Computed values

Q: What does HISS give for a Si dangling bond back-bonded to three O atoms near the Si(001)/SiO2 interface, model 2 (2.6 Å into the amorphous SiO2 from interface 1, total charge 0, reaction: Si-F + H2O → Si-OH + HF) (remark: one path at one site in one model; not checked against measurements)?
A: The energy of the initial state with respect to a lone neutral passivated site and a free H2O molecule is -0.16 eV, the transition-state energy ETS referenced to the isolated neutral passivated dangling bond and H2O(g) is 1.48 eV and the energy of the final state with respect to the neutral passivated site alone and a free H2O molecule is 0.57 eV.